Calculations on monoclinic SnY₂Te₄ (space group Cm) (at a pressure of 1 GPa) with TASK (remark: doubtful) yield a mean electron mass of 0.43 electron masses.